Within LAK, B2Al3N4P (space group I-4m2) is found to have a V/N of 9.9 Å³ per atom.
Within DFT (LDA), Ge3Ir2Ni2Si (space group Pm) (+1.5% equibiaxial strain in (010)) is found to have a V/N of 14.0 Å³ per atom.
CeFeGe2 (space group Cmcm) was studied in DFT-PBEsol, where its V/N equals 17.8 Å³ per atom.
Co4CuSe8 (space group F-43m) (uniaxially strained by +2.4% along [001]) was studied in DFT (r2SCAN), where its V/N equals 18.7 Å³ per atom.